{"compound": "beta-Si3N4", "space_group": "P63/m", "system": "B on Si's site next to Ge on Si's site, charge 0, spin 1/2, about Cs symmetry, nucleus: Ge with 4 N at 1.81 to 1.89 Å, part of the defect, 1.89 Å from the atom with the most spin", "method": "PBEsol on HSE06 geometries", "⁷³Ge quadrupolar coupling constant [MHz]": 11.9, "Voronoi spin population of the atom [electrons]": -0.002}